compound; symmetry; case; functional; result
AlGaInP3; P3m1, No. 156; Cd_In defect, substitution level 1/4; B3LYP; theoretical energy of the lowest unoccupied state relative to the highest occupied state 0.000 eV
AlGaInAs3; P3m1, No. 156; Si_Al defect, dopant: Si, 25%; LDA; theoretical energy of the lowest unoccupied state relative to the highest occupied state 0.000 eV
Ge7Si3; P1, No. 1; neutral V_Ge defect (site 6 of 7), 30-atom simulation cell; MS2; theoretical energy of the lowest unoccupied state relative to the highest occupied state 0.000 eV
Si2GeSn; P-4m2, No. 115; -; revTPSS; theoretical energy of the lowest unoccupied state relative to the highest occupied state 0.172 eV
Mo2S3Se; P-3m1, No. 164; Te_Se defect, substitution level 1/6; r2SCAN+D3(BJ); theoretical energy of the lowest unoccupied state relative to the highest occupied state 0.172 eV
In6PAs5; P3m1, No. 156; Se_As defect (site 2 of 5), substitution level 1/20; r2SCAN+D3(BJ)-ATM; theoretical energy of the lowest unoccupied state relative to the highest occupied state 0.000 eV
SnSi5; P2/m, No. 10; neutral V_Sn defect, 24-atom simulation cell; PBE; theoretical energy of the lowest unoccupied state relative to the highest occupied state 0.000 eV
MnSiN2; Pna21, No. 33; Sb_Si defect, substitution level 1/8; PBE0; "theoretical energy of the lowest unoccupied state relative to the highest occupied state 1.720 eV; total spin moment per cell 1 μ_B; maximum local spin moment 4.026 μ_B"